r²SCAN predicts that the Cu interstitial in aluminum vanadate in C2/m, no. 12 has a volume change on inserting one Cu atom of -0.1 Å3 and a change in the cell's net magnetic moment due to a single copper interstitial of 1 Bohr magnetons.
r²SCAN predicts that the Cu interstitial in Mg2Sc7InZrTe14Se2 in R3m, no. 160 (remark: in a cell of 27 atoms) has a volume change on inserting one Cu atom of -2.3 Å3.
r2SCAN+rVV10 predicts that the Cu interstitial in Mg2Sn3Se8 in P213, no. 198 has a volume change on inserting one Cu atom of 7.3 Å3 and a change in the cell's net magnetic moment due to a single copper interstitial of 0.00 Bohr magnetons.
r2SCAN+rVV10 gives the Cu interstitial in PbHg10Ge4Te20 in I-4, no. 82 a volume change on inserting one Cu atom of 23.6 Å3 and a change in the cell's net magnetic moment due to a single copper interstitial of 0.00 Bohr magnetons.
r2SCAN+rVV10 gives interstitial Cu in Cd14SnSe16 in Cmm2 a volume change on inserting one Cu atom of 11.7 Å3 and a change in the cell's net magnetic moment due to a single copper interstitial of 0.00 Bohr magnetons.
r²SCAN predicts that the Cu interstitial in MoTeO6 in P21/c, no. 14 has a volume change on inserting one Cu atom of 17.1 Å3 and a change in the cell's net magnetic moment due to a single copper interstitial of 0.00 Bohr magnetons.
r²SCAN predicts that the Cu interstitial in Pb3Ge2O10 in C2/m, no. 12 has a volume change on inserting one Cu atom of 22.5 Å3 and a change in the cell's net magnetic moment due to a single copper interstitial of 0.98 Bohr magnetons.
r²SCAN predicts that the Cu interstitial in ordered W0.5Mo0.5O3 in P21/c, no. 14 has a volume change on inserting one Cu atom of -15.5 Å3 and a change in the cell's net magnetic moment due to a single copper interstitial of 0.00 Bohr magnetons.
r²SCAN gives the Cu interstitial in ZnInSnN3 in Pnnm, no. 58 a volume change on inserting one Cu atom of 13.6 Å3 and a change in the cell's net magnetic moment due to a single copper interstitial of 0.00 Bohr magnetons.
r²SCAN gives the Cu interstitial in V2Mo4O17 in P-1, no. 2 a volume change on inserting one Cu atom of -2.5 Å3 and a change in the cell's net magnetic moment due to a single copper interstitial of 1 Bohr magnetons.
r²SCAN predicts that interstitial Cu in Gd4Cr4SiO20 in I41/amd has a volume change on inserting one Cu atom of -1.2 Å3.
r2SCAN+rVV10 predicts that the Cu interstitial in Cd14TiSe16 in P-421m, no. 113 has a volume change on inserting one Cu atom of 5.5 Å3 and a change in the cell's net magnetic moment due to a single copper interstitial of 0.92 Bohr magnetons.
r²SCAN gives the Cu interstitial in NbVO5 in Pnma, no. 62 a volume change on inserting one Cu atom of 0.2 Å3 and a change in the cell's net magnetic moment due to a single copper interstitial of 0.00 Bohr magnetons.
r²SCAN predicts that interstitial Cu in Hg2GeO4 in Fddd has a volume change on inserting one Cu atom of 12.7 Å3 and a change in the cell's net magnetic moment due to a single copper interstitial of 0.00 Bohr magnetons.
r2SCAN+rVV10 predicts that interstitial Cu in Cd3Te2Se in Cc (remark: in a cell of 12 atoms) has a volume change on inserting one Cu atom of 14.9 Å3.
r²SCAN predicts that interstitial Cu in CdZnSeS in R3m has a volume change on inserting one Cu atom of 15.9 Å3 and a change in the cell's net magnetic moment due to a single copper interstitial of 0.00 Bohr magnetons.
r²SCAN predicts that interstitial Cu in In34WN36 in P3 has a volume change on inserting one Cu atom of 3.9 Å3 and a change in the cell's net magnetic moment due to a single copper interstitial of 0.00 Bohr magnetons.
r²SCAN gives the Cu interstitial in ζ-vanadium pentoxide in C2/m, no. 12 a volume change on inserting one Cu atom of -7.5 Å3 and a change in the cell's net magnetic moment due to a single copper interstitial of 0.91 Bohr magnetons.
r²SCAN predicts that the Cu interstitial in PbCd2O4 in Pbam, no. 55 has a volume change on inserting one Cu atom of 21.0 Å3 and a change in the cell's net magnetic moment due to a single copper interstitial of 0.00 Bohr magnetons.